Computed values

Within PBE+D3(BJ), hexagonal InGaSSe in P-6m2 (-2% uniaxial strain along [0001]) is found to have a minimum optical phonon frequency ω_min at the Γ point (imaginary modes negative) of 22.81 1/cm.
orthorhombic SrGe6N8 in Imm2 was studied in AM05, where its computed electronic band gap equals 2.96 eV.